FePt4 (space group R-3m), Al atom occupying a Fe lattice site (Al_Fe), substitution level 1/7 by PBEsol => unit cell dimension a 2.738 angstrom, lattice parameter c 33.46 angstrom, average distance from the dopant site to its 12 nearest neighbors 2.699 angstrom, change in average atomic volume 0.210 %
spinel MgSc2Se4 (space group Fd-3m) by r²SCAN => unit cell dimension a 11.18 angstrom; vs measured: a = 11.118 Å (spinel)
Pt2Te3 (space group R-3c) by r²SCAN => unit cell dimension a 6.916 angstrom, lattice parameter c 18.16 angstrom
Pb5MgSe3S3 (space group P4/mmm) by HSE06 => unit cell dimension a 4.243 angstrom, lattice parameter c 17.95 angstrom, mass density 7.159 g cm⁻³, mean nearest-neighbor separation 2.851 angstrom, ⟨dNN⟩ for S 2.729 angstrom
In2AlP3 (space group P3m1), Se substituting for P (site 2 of 6), 4.17% Se by r²SCAN => unit cell dimension a 4.080 angstrom, lattice parameter c 20.06 angstrom, average distance from the dopant site to its 4 nearest neighbors 2.640 angstrom, change in average atomic volume 0.712 %
YMn2Ga2C (space group P4/mmm) by r²SCAN => unit cell dimension a 4.027 angstrom, lattice parameter c 5.536 angstrom
Ga6PAs4Sb (space group Pmm2), Si atom occupying an As lattice site (Si_As) (site 3 of 4), substitution level 1/8 by r²SCAN => unit cell dimension a 3.991 angstrom, lattice parameter b 4.038 angstrom, lattice parameter c 17.29 angstrom, average distance from the dopant site to its 4 nearest neighbors 2.399 angstrom, change in average atomic volume -0.187 %
HInO2 (space group P213) by HSE06 => unit cell dimension a 5.338 angstrom